Simulation summary

At the band alignment (HSE06, as a correction to r2SCAN+rVV10) level, the (0001) surface of LiNbO2 [P63/mmc] shows a HSE06 driving force for photocatalytic H₂ evolution at pH 7 of 5.05 eV, a band-edge overpotential for oxygen evolution χ(O₂) at pH 7 (HSE06) of -3.87 eV and a HSE06 limiting driving force for water splitting at pH 7 on the most stable surface of -3.87 eV. According to band alignment (HSE06, as a correction to r2SCAN+rVV10), the (100) surface of As2Se3 [Pnma] has a HSE06 driving force for photocatalytic H₂ evolution at pH 7 of -0.04 eV, a band-edge overpotential for oxygen evolution χ(O₂) at pH 7 (HSE06) of -0.01 eV and a HSE06 limiting driving force for water splitting at pH 7 on the most stable surface of -0.04 eV. At the band alignment (HSE06, as a correction to r2SCAN+rVV10) level, the (0001) face of CsKSn₂O₃ [R-3m] (remark: the crystal distorts in a learned potential) shows a HSE06 driving force for photocatalytic H₂ evolution at pH 7 of 3.03 eV, a band-edge overpotential for oxygen evolution χ(O₂) at pH 7 (HSE06) of -2.61 eV and a HSE06 limiting driving force for water splitting at pH 7 on the most stable surface of -2.61 eV. At the band alignment (HSE06, as a correction to r2SCAN+rVV10) level, the (110) surface of chalcopyrite ZnSiAs2 [I-42d] (against: water) shows a HSE06 driving force for photocatalytic H₂ evolution at pH 7 of 0.38 eV, a band-edge overpotential for oxygen evolution χ(O₂) at pH 7 (HSE06) of 0.13 eV and a HSE06 minimum band-edge margin for overall water splitting at neutral pH of 0.13 eV. At the band alignment (HSE06, as a correction to r2SCAN+rVV10) level, the (110) surface of Sr2CaZr3O9 [P4/mmm] (atoms: as cut, against: water) shows a HSE06 driving force for photocatalytic H₂ evolution at pH 7 of -0.35 eV, a band-edge overpotential for oxygen evolution χ(O₂) at pH 7 (HSE06) of 4.00 eV and a HSE06 minimum band-edge margin for overall water splitting at neutral pH of -0.35 eV. At the band alignment (HSE06, as a correction to r2SCAN+rVV10) level, the (110) face of chalcopyrite CuGaTe₂ (against: water) shows a HSE06 driving force for photocatalytic H₂ evolution at pH 7 of 0.28 eV, a band-edge overpotential for oxygen evolution χ(O₂) at pH 7 (HSE06) of -0.11 eV and a HSE06 minimum band-edge margin for overall water splitting at neutral pH of -0.11 eV. According to band alignment (HSE06, as a correction to r2SCAN+rVV10), the (010) face of Ca₅In₂Sb₆ [Pbam] (against: water) has a HSE06 driving force for photocatalytic H₂ evolution at pH 7 of 1.45 eV, a band-edge overpotential for oxygen evolution χ(O₂) at pH 7 (HSE06) of -2.11 eV and a HSE06 minimum band-edge margin for overall water splitting at neutral pH of -2.11 eV. According to band alignment (HSE06, as a correction to r2SCAN+rVV10), the (110) face of Hg₃BeTe₄ [P-43m] (against: water) has a HSE06 driving force for photocatalytic H₂ evolution at pH 7 of -0.22 eV, a band-edge overpotential for oxygen evolution χ(O₂) at pH 7 (HSE06) of 0.08 eV and a HSE06 minimum band-edge margin for overall water splitting at neutral pH of -0.22 eV. According to band alignment (HSE06, as a correction to r2SCAN+rVV10), the (010) face of Sr₃As₄ [Fdd2] (remark: about 0.4 eV less on a face of like energy) has a HSE06 driving force for photocatalytic H₂ evolution at pH 7 of 1.43 eV. According to band alignment (HSE06, as a correction to r2SCAN+rVV10), the (110) face of GaAs (atoms: as cut, against: water) has a HSE06 driving force for photocatalytic H₂ evolution at pH 7 of 0.38 eV, a band-edge overpotential for oxygen evolution χ(O₂) at pH 7 (HSE06) of -0.16 eV and a HSE06 minimum band-edge margin for overall water splitting at neutral pH of -0.16 eV. According to band alignment (HSE06, as a correction to r2SCAN+rVV10), the (11-20) face of CaP [P-62m] (remark: from the mean of two faces 0.5 eV apart) has a HSE06 driving force for photocatalytic H₂ evolution at pH 7 of 3.18 eV, a band-edge overpotential for oxygen evolution χ(O₂) at pH 7 (HSE06) of -3.38 eV and a HSE06 limiting driving force for water splitting at pH 7 on the most stable surface of -3.38 eV.